- the aqueous cleavage of the Si-N bond of Si(NH2)2F-NHSiH3 (a cluster model of silicon nitride) by HF, 6 further explicit waters, etchant at 1 mol/L, associative path: ωB97M-V/C-PCM//B3LYP-D4 (remark: this method missed its lab check; the change with temperature is unreliable; probably overstates the barrier, as another protonated group would leave first; ωB97M-V's Si-N barriers are far below those from measured etch rates) log10 k (Eyring, per bond, k in s⁻¹, 80 °C, 1 M etchant) 4.3
- oxidative attack of HOCl on the Si–Si bond of Si(SiH3)F2–SiH3 (a cluster representing silicon) in water, 3 extra explicit H2O, [etchant] = 1 M, multistep oxidation pathway: LC-ωPBE-D3(BJ)/SMD//B3LYP-D4 (remark: this method missed its lab check; the change with temperature is unreliable) log10 k (Eyring, per bond, k in s⁻¹, 80 °C, 1 M etchant) -0.6
- aqueous reaction Si(NH2)F2-NH2 + HF + H3O⁺ (Si–N cleavage, silicon nitride cluster model), reactants plus 3 explicit H2O, preformed etchant complex conc. 1 M, associative mechanism: LC-ωPBE-D3(BJ)/SMD//B3LYP-D4 (remark: this method missed its lab check; the change with temperature is unreliable; ωB97M-V's Si-N barriers are far below those from measured etch rates) log10 of the Eyring rate constant per bond (s⁻¹) at 80 °C and 1 M preassociated etchant 0.8
- splitting of the silicon model compound Si(SiH3)(OH)2-SiH3 at the Si-Si bond by the HF2⁻ anion in water, microsolvated by 3 extra waters, 1 mol/L etchant, associative route: r²SCAN-D4/SMD//B3LYP-D4 (remark: this method missed its lab check; the change with temperature is unreliable) log10 k (Eyring, per bond, k in s⁻¹, 80 °C, 1 M etchant) 4.8
- aqueous reaction of water with the SnO2 model cluster Sn(OH)3-OSn(OH)3 that breaks the Sn–O bond, no further explicit waters, etchant at 1 mol/L, hydrolysis: ωB97M-V/C-PCM//B3LYP-D4 (remark: this method missed its lab check; the change with temperature is unreliable; the metal has fewer neighbors than in many solids, so may react far more easily than its film; the metal may hold too few waters; ωB97M-V's barriers on metals are below measured ones; forms with a further bridge, which can be much lower, were left out) log10 of the Eyring rate constant per bond (s⁻¹) in pure water at 80 °C 5.9, log10 of the Eyring rate constant per bond (s⁻¹) in pure water at 160 °C 7.1
- H3PO4-assisted Ge-Si hydrolysis step in aqueous etching of SiGe (modeled by the Ge(SiH3)(OH)2-SiH3 cluster), 3 additional explicit water molecules, 1 M etchant, direct pathway without adduct formation: LC-ωPBE-D3(BJ)/SMD//B3LYP-D4 (remark: this method missed its lab check; the change with temperature is unreliable; a lower path may exist; ωB97M-V's barriers for Ge and SiGe are far above those from measured etch rates) log10 k (Eyring, per bond, k in s⁻¹, 80 °C, 1 M etchant) -16.3, log10 k (Eyring, per bond, k in s⁻¹, 160 °C, 1 M etchant) -13.0
- F⁻-induced Si–Ge bond scission in the SiGe model cluster Si(GeH3)3-GeH3 in water, microsolvated by 3 extra waters, 1 mol/L etchant, associative route: PBE0-D3(BJ)/SMD//B3LYP-D4 (remark: this method missed its lab check; the change with temperature is unreliable; ωB97M-V's barriers for Ge and SiGe are far above those from measured etch rates) log10 k (Eyring, per bond, k in s⁻¹, 80 °C, 1 M etchant) -6.3
- cleavage of the Si-N bond in Si(NH2)3-NH2 (Si3N4 cluster model) by aqueous HF in the presence of acetic acid, reactants plus 3 explicit H2O, preformed etchant complex conc. 1 M, associative mechanism: r²SCAN-D4/SMD//B3LYP-D4 (remark: this method missed its lab check; the change with temperature is unreliable; ωB97M-V's Si-N barriers are far below those from measured etch rates) log10 of the Eyring rate constant per bond (s⁻¹) at 80 °C and 1 M preassociated etchant 7.2
- HF attack on a Si(CH3)(NH2)2-NHSiH3 cluster representing SiCN with Si–N bond rupture in aqueous medium, microsolvated by 3 extra waters, 1 mol/L etchant, associative route: r²SCAN-D4/SMD//B3LYP-D4 (remark: this method missed its lab check; the change with temperature is unreliable; probably overstates the barrier, as another protonated group would leave first; ωB97M-V's Si-N barriers are far below those from measured etch rates) log10 k (Eyring, per bond, k in s⁻¹, 80 °C, 1 M etchant) 2.9
- aqueous Ti-O scission with OH⁻ as the etching species (TiF3-OTi(OH)3 cluster for TiO2), 3 extra explicit H2O, [etchant] = 1 M, hydrolysis pathway: LC-ωPBE-D3(BJ)/SMD//B3LYP-D4 (remark: this method missed its lab check; the change with temperature is unreliable; the metal has fewer neighbors than in many solids, so may react far more easily than its film; the metal may hold too few waters; ωB97M-V's barriers on metals are below measured ones; forms with a further bridge, which can be much lower, were left out) log10 k (Eyring, per bond, k in s⁻¹, 80 °C, 1 M etchant) 6.3
- reaction in which H2O2 in water oxidizes the silicon–germanium bond of the SiGe model cluster SiH(GeH3)(OH)-GeH3, 3 extra explicit H2O, [etchant] = 1 M, multistep oxidation pathway: LC-ωPBE-D3(BJ)/SMD//B3LYP-D4 (remark: this method missed its lab check; the change with temperature is unreliable; ωB97M-V's barriers for Ge and SiGe are far above those from measured etch rates) log10 k (Eyring, per bond, k in s⁻¹, 80 °C, 1 M etchant) -4.9
- the aqueous cleavage of the Ge-Si bond of GeH2(SiH3)-SiH3 (a cluster model of SiGe) by HF, 3 further explicit waters, etchant at 1 mol/L, direct path with no adduct: LC-ωPBE-D3(BJ)/SMD//B3LYP-D4 (remark: this method missed its lab check; the change with temperature is unreliable; ωB97M-V's barriers for Ge and SiGe are far above those from measured etch rates) log10 k (Eyring, per bond, k in s⁻¹, 80 °C, 1 M etchant) -15.0
- aqueous Ge-O scission with HF2⁻ as the etching species (Ge(OH)3-OGeH3 cluster for GeO2), microsolvated by 3 extra waters, 1 mol/L etchant, associative route: LC-ωPBE-D3(BJ)/SMD//B3LYP-D4 (remark: this method missed its lab check; the change with temperature is unreliable) log10 k (Eyring, per bond, k in s⁻¹, 80 °C, 1 M etchant) 4.2
- Si–Si bond cleavage in the SiGe cluster model SiH2(OH)-Si(SiH3)2GeH3 by HF2⁻ in aqueous solution, microsolvated by 3 extra waters, 1 mol/L etchant, associative route: r²SCAN-D4/SMD//B3LYP-D4 (remark: this method missed its lab check; the change with temperature is unreliable; rough, as its top isn't a saddle) log10 k (Eyring, per bond, k in s⁻¹, 80 °C, 1 M etchant) -0.1
- F⁻-induced Si–O bond scission in the SiO2 model cluster Si(OH)3-OSi(OH)3 in water, microsolvated by 3 extra waters, 1 mol/L etchant, associative route: r²SCAN-D4/SMD//B3LYP-D4 (remark: this method missed its lab check; the change with temperature is unreliable) log10 k (Eyring, per bond, k in s⁻¹, 80 °C, 1 M etchant) 4.2
- aqueous Ge-Si scission with OH⁻ as the etching species (GeH(GeH3)2-SiH3 cluster for SiGe), 3 additional explicit water molecules, 1 M etchant, direct pathway without adduct formation: PBE0-D3(BJ)/SMD//B3LYP-D4 (remark: this method missed its lab check; the change with temperature is unreliable; ωB97M-V's barriers for Ge and SiGe are far above those from measured etch rates) log10 k (Eyring, per bond, k in s⁻¹, 80 °C, 1 M etchant) -7.1
- the aqueous cleavage of the Ge-Ge bond of GeH2(GeH3)-GeH3 (a cluster model of germanium) by OH⁻, 3 further explicit waters, etchant at 1 mol/L, direct path with no adduct: LC-ωPBE-D3(BJ)/SMD//B3LYP-D4 (remark: this method missed its lab check; the change with temperature is unreliable; ωB97M-V's barriers for Ge and SiGe are far above those from measured etch rates) log10 k (Eyring, per bond, k in s⁻¹, 80 °C, 1 M etchant) -6.3
- aqueous cleavage of the Si-O bond of Si(OH)3-OAl(OH)3⁻ (a cluster model of a silicate of Al) by acid hydrolysis with H3O⁺, microsolvated by 3 extra waters, 1 mol/L etchant, associative route: ωB97M-V/C-PCM//B3LYP-D4 (remark: this method missed its lab check; the change with temperature is unreliable; the metal has fewer neighbors than in many solids, so may react far more easily than its film; the metal may hold too few waters; forms with a further bridge, which can be much lower, were left out) log10 k (Eyring, per bond, k in s⁻¹, 80 °C, 1 M etchant) -0.5, log10 k (Eyring, per bond, k in s⁻¹, 160 °C, 1 M etchant) 1.8
- the aqueous cleavage of the Ge-O bond of Ge(OH)3-OSiH3 (a cluster model of SiGe's oxide) by HF2⁻ with NH4⁺, 3 further explicit waters, etchant at 1 mol/L, its parts already together, associative path: ωB97M-V/C-PCM//B3LYP-D4 (remark: this method missed its lab check; the change with temperature is unreliable; the vibrations don't confirm a saddle) log10 of the Eyring rate constant per bond (s⁻¹) at 80 °C and 1 M preassociated etchant 7.0
- rupture by the aqueous OH⁻ anion of the silicon-silicon bond in the Si(OSiH3)3-SiH3 cluster used to model silicon covered by its native oxide, microsolvated by 3 extra waters, 1 mol/L etchant, associative route: ωB97M-V/C-PCM//B3LYP-D4 (remark: this method missed its lab check; the change with temperature is unreliable) log10 k (Eyring, per bond, k in s⁻¹, 80 °C, 1 M etchant) 4.2
- aqueous cleavage of the Zn-O bond of Zn(OH)(H2O)2-OZn(OH)(H2O)2 (a cluster model of an oxide of In, Ga, Zn or Sn, such as IGZO or ITO) by two HF, 3 more waters included explicitly, 1 mol dm⁻³ etchant with its components already associated, metal first takes up the new ligand: ωB97M-V/C-PCM//B3LYP-D4 (remark: this method missed its lab check; the change with temperature is unreliable; the metal has fewer neighbors than in many solids, so may react far more easily than its film; the metal may hold too few waters; ωB97M-V's barriers on metals are below measured ones; forms with a further bridge, which can be much lower, were left out) log10 of the Eyring rate constant per bond (s⁻¹) at 80 °C and 1 M preassociated etchant 7.0
- F⁻-induced rupture of the Si–Si bond in the model silicon cluster SiH2(SiH3)-SiH3 in water with NH4⁺ present, reactants plus 3 explicit H2O, preformed etchant complex conc. 1 M, associative mechanism: DLPNO-CCSD(T)/CBS//B3LYP-D4 plus ωB97M-V/SMD solvation (remark: this method missed its lab check; the change with temperature is unreliable) log10 of the Eyring rate constant per bond (s⁻¹) at 80 °C and 1 M preassociated etchant -6.9
- cleavage of the Si–C bond in Si(OH)3-CH2SiH3 (model cluster for SiC or SiCO) by aqueous OH⁻, microsolvated by 4 extra waters, 1 mol/L etchant, associative route: r²SCAN-D4/SMD//B3LYP-D4 (remark: this method missed its lab check; the change with temperature is unreliable; B3LYP-D4 and ωB97M-V disagree, so the saddle may be misplaced) log10 k (Eyring, per bond, k in s⁻¹, 80 °C, 1 M etchant) -3.1
- aqueous reaction of water with the InAs model cluster In(OH)2(H2O)-AsH2 that breaks the In–As bond, hydrolytic cleavage in neat water with 3 additional explicit waters: DLPNO-CCSD(T)/CBS//B3LYP-D4 plus ωB97M-V/SMD solvation (remark: this method missed its lab check; the change with temperature is unreliable; the metal has fewer neighbors than in many solids, so may react far more easily than its film; the metal may hold too few waters; ωB97M-V's barriers on metals are below measured ones) log10 of the Eyring rate constant per bond (s⁻¹) in pure water at 80 °C -4.6, log10 of the Eyring rate constant per bond (s⁻¹) in pure water at 160 °C -3.2
- SiH2(SiH3)-SiH3 + HF2⁻ + NH4⁺ (aqueous Si–Si cleavage, Si cluster model), reactants plus 3 explicit H2O, preformed etchant complex conc. 1 M, associative mechanism: LC-ωPBE-D3(BJ)/SMD//B3LYP-D4 (remark: this method missed its lab check; the change with temperature is unreliable) log10 of the Eyring rate constant per bond (s⁻¹) at 80 °C and 1 M preassociated etchant -5.3
- aqueous Ga-P scission with OH⁻ as the etching species (Ga(OH)2(H2O)-PH2 cluster for GaP), no further explicit waters, etchant at 1 mol/L, hydrolysis: LC-ωPBE-D3(BJ)/SMD//B3LYP-D4 (remark: this method missed its lab check; the change with temperature is unreliable; the metal has fewer neighbors than in many solids, so may react far more easily than its film; the metal may hold too few waters; with so few waters the separated reactants lie too high, so the etchant seems too reactive; ωB97M-V's barriers on metals are below measured ones) log10 k (Eyring, per bond, k in s⁻¹, 80 °C, 1 M etchant) -2.1
- the aqueous cleavage of the B-O bond of [B(OH)F2-OSiH3]⁻ (a cluster model of borosilicate glass) by OH⁻, 3 further explicit waters, etchant at 1 mol/L, dissociative path: r²SCAN-D4/SMD//B3LYP-D4 (remark: this method missed its lab check; the change with temperature is unreliable; continuum solvation is poor at so high a charge) log10 k (Eyring, per bond, k in s⁻¹, 80 °C, 1 M etchant) -0.7
- the aqueous cleavage of the Si-N bond of Si(NH2)2F-N(SiH3)2 (a cluster model of silicon nitride) by water, 3 further explicit waters, in pure water, associative path: PBE0-D3(BJ)/SMD//B3LYP-D4 (remark: this method missed its lab check; the change with temperature is unreliable; probably overstates the barrier, as another protonated group would leave first; ωB97M-V's Si-N barriers are far below those from measured etch rates) log10 of the Eyring rate constant per bond (s⁻¹) in pure water at 80 °C 2.8, log10 of the Eyring rate constant per bond (s⁻¹) in pure water at 160 °C 2.5
- aqueous reaction between the F⁻ anion and SiF3-CH2SiH3 (a cluster analogue of SiC or SiCO) that breaks the Si–C linkage, microsolvated by 3 extra waters, 1 mol/L etchant, associative route: LC-ωPBE-D3(BJ)/SMD//B3LYP-D4 (remark: this method missed its lab check; the change with temperature is unreliable) log10 k (Eyring, per bond, k in s⁻¹, 80 °C, 1 M etchant) -6.3
- the aqueous cleavage of the Hf-N bond of Hf(NH2)3-NHHf(NH2)3 (a cluster model of a nitrogen-rich nitride of Hf) by acid hydrolysis with H3O⁺, 3 further explicit waters, etchant at 1 mol/L, hydrolysis: LC-ωPBE-D3(BJ)/SMD//B3LYP-D4 (remark: this method missed its lab check; the change with temperature is unreliable; the metal has fewer neighbors than in many solids, so may react far more easily than its film; the metal may hold too few waters; ωB97M-V's barriers on metals are below measured ones; forms with a further bridge, which can be much lower, were left out) log10 k (Eyring, per bond, k in s⁻¹, 80 °C, 1 M etchant) 7.7, log10 k (Eyring, per bond, k in s⁻¹, 160 °C, 1 M etchant) 9.0
- the aqueous cleavage of the Si-O bond of Si(CH3)2(OH)-OH (a cluster model of a low-k organosilicate) by HF, 3 further explicit waters, etchant at 1 mol/L, associative path: r²SCAN-D4/SMD//B3LYP-D4 (remark: this method missed its lab check; the change with temperature is unreliable) log10 k (Eyring, per bond, k in s⁻¹, 80 °C, 1 M etchant) -0.1
- Si-O bond-breaking reaction in wet etching of As-doped oxide (modeled as a Si(OH)3-OAs(OH)2 cluster) by aqueous HF2⁻, microsolvated by 3 extra waters, 1 mol/L etchant, associative route: ωB97M-V/C-PCM//B3LYP-D4 (remark: this method missed its lab check; the change with temperature is unreliable) log10 k (Eyring, per bond, k in s⁻¹, 80 °C, 1 M etchant) 4.3